Within DFT (r2SCAN), the Cl interstitial in rhombohedral BaTiO3 (remark: a lower state may be missing; the spin is unsure; this charge state isn't settled) is found to have a local moment on the Cl atom (charge +4, in its PAW sphere) of 0.11 μB.